formula & space group & case & observed & method & remark & result \\
\hline
MgZnO$_{2}$ & Cm & ordered, space group Cm & - & rigid-ion Morse (force field) & - & configurational energy (Pm ordering taken as zero) -0.137 meV per atom \\
cubic perovskite cesium cadmium fluoride & Pm$\bar{3}$m & (001) biaxial strain, ε = -0.8% & - & PW91 & - & m$_{e}$* 0.41 m_e \\
demicheleite-(Br) (bismuth sulfobromide) & - & +3.6% strain along the [010] axis, no transverse cell relaxation & unstrained BiSBr (Pnma): optical gap 1.96 eV (optical absorption) & r²SCAN+D3(BJ) & - & theoretical electronic band gap 2.2 eV \\
WTiV$_{2}$O$_{8}$ & P2/m & under uniaxial strain of -1.5% in the [001] direction & - & MACE-MPA-0 (machine-learned potential) & - & strain energy E$_{s}$ 0.958 meV per atom; uniaxial stress (tension positive) -1.798 GPa \\
Hf$_{2}$ZrTaO$_{8}$ & Amm2 & - & - & PBEsol & - & longest Zr–X distance (X = first-shell neighbor) 2.383 angstrom \\
copper(II) selenide (CuSe) & P4/nmm & under uniaxial strain of +0.8% in the [110] direction & unstrained CuSe (klockmannite, P63/mmc): density 5.99 g/cm³ (natural mineral) & PBE+D3(BJ) & - & lattice parameter a 3.719 angstrom; c lattice constant 5.226 angstrom; mass density 6.550 g/cm^3; average nearest-neighbor distance 2.426 angstrom; distance from copper to the closest atom in its first coordination shell 2.426 angstrom; longest Cu–X distance (X = first-shell neighbor) 2.644 angstrom \\
SnWS$_{4}$ & P$\bar{6}$m2 & - & - & rVV10 & - & theoretical electronic band gap 0.0 eV \\
rutile VO2 & P42/mnm & - & - & PBEsol & - & near-Fermi-level density of states (DOS, window half-width ≈ 0.2 eV) 0.502 states/eV per atom; spin polarization around the Fermi energy 83.29 %; largest single-site spin moment (m$_{max}$) 0.801 μB \\
TiRuSi & Pnma & - & - & PBEsol & - & mass density 6.917 g/cm^3; average nearest-neighbor distance 2.476 angstrom; lattice parameter a 6.030 angstrom; b-axis lattice constant 3.928 angstrom; c lattice constant 7.178 angstrom; mean bond length between the Ru site and its 12 nearest neighbours 2.710 angstrom \\
TaSi$_{3}$C$_{4}$ & P3m1 & - & - & PBEsol & - & volume 11 Å³ per atom \\
perovskite MgGeO3 & Pnma & +1.5% uniaxial strain along [001] & - & PBE+D3 & - & hole eff. mass (directional harmonic avg.) 1.210 m_e; strain energy E$_{s}$ 1.827 meV per atom; uniaxial stress (tension positive) 3.895 GPa \\
GaAlN2 & P4/mmm & +0.8% biaxial strain in the (001) plane & - & SevenNet-0 (machine-learned potential) & - & strain energy E$_{s}$ 0.876 meV per atom; average in-plane stress (tensile positive) 1.984 GPa \\
NbV2MoS6 & R3 & - & - & PBEsol & - & mass density 5.013 g/cm^3; average nearest-neighbor distance 2.344 angstrom; lattice parameter a 5.634 angstrom; c lattice constant 17.46 angstrom; mean bond length between the S site and its 4 nearest neighbours 2.387 angstrom \\
BaHfV$_{2}$O$_{7}$ & Imma & - & - & PET-OMat-S (machine-learned potential) & - & lowest zone-center optical phonon frequency (negative if imaginary) -244.8 cm-1 \\
FePb$_{2}$TaO$_{6}$ & Fm$\bar{3}$m & - & - & PBE & not the ground state; doubtful & theoretical electronic band gap 0.3 eV \\
TaMoS$_{2}$Te$_{2}$ & P3m1 & - & - & optB88-vdW & - & volume 23 Å³ per atom \\
TiHf$_{2}$NbSi$_{4}$ & Pmmm & - & - & PBEsol & - & volume 16 Å³ per atom \\
WMoN2 & P-3m1 & +1.5% uniaxial strain along [0001], other dimensions held & - & r²SCAN & - & near-Fermi-level density of states (DOS, window half-width ≈ 0.2 eV) 0.448 states/eV per atom; average Fermi velocity 7.356 10⁵ m/s \\
GeBi$_{2}$SeTe$_{3}$ & - & ultrathin sheet & - & PBE0@PBE & doubtful & VBM depth below vacuum 5.7 eV \\
Zn$_{3}$Al$_{2}$S$_{6}$ & R3 & - & - & r²SCAN & - & formation energy per atom -1.1 eV per atom \\
GaAlAsSb & Pmm2 & +2% strain along the [100] axis, no transverse cell relaxation & - & MACE-MPA-0 (machine-learned potential) & - & strain energy E$_{s}$ 3.341 meV per atom; uniaxial stress (tension positive) 1.978 GPa \\
GaAl$_{2}$BN$_{4}$ & Pmm2 & - & - & r²SCAN & - & hole eff. mass (directional harmonic avg.) 0.713 m_e \\
ScPb$_{2}$NbO$_{6}$ & Pmm2 & - & - & SevenNet-0+D3(BJ) (machine-learned potential) & - & formation energy per atom -2.3 eV per atom \\
MgGeSi2P4 & I-4 & - & - & MACE-MPA-0 (machine-learned potential) & - & volume 21 Å³ per atom \\